Calculated properties

CoPtNi₂ intermetallic (space group I4/mmm, #139) by r2SCAN+rVV10 → density of electronic states g(E) within roughly 0.4 eV on either side of the Fermi level 0.981 states/eV per atom, degree of spin polarisation around EF -71.35 %, largest on-site spin moment 2.049 μ_B
ThCr2Si2-type SrRh₂As₂ by PBEsol → density of electronic states g(E) within roughly 0.4 eV on either side of the Fermi level 0.688 states/eV per atom
MgTaRh₂ intermetallic (space group I4/mmm, #139), V_Mg (q = 0), 32 atoms/cell by r²SCAN → density of electronic states g(E) within roughly 0.4 eV on either side of the Fermi level 0.368 states/eV per atom
CuCN₂ (space group Cmcm, #63) by r2SCAN+D3(BJ) (remark: doubtful) → density of electronic states g(E) within roughly 0.4 eV on either side of the Fermi level 0.307 states/eV per atom